Calculated properties

We ran rev-vdW-DF2 on Sn2SeTe3 (P3m1) and found that its density of states N(E) averaged over approximately EF ± 0.2 eV is 0.567 states/eV per atom. We ran DFT (r2SCAN) on Cr3Si-type Nb₃Sb (under biaxial strain of +2% in the (111) plane, other dimensions fixed) and found that its density of states N(E) averaged over approximately EF ± 0.2 eV is 0.554 states/eV per atom, its energy relative to the unstrained structure is 17.66 meV/atom and its ⟨σ∥⟩ (tension positive) is 7.315 GPa.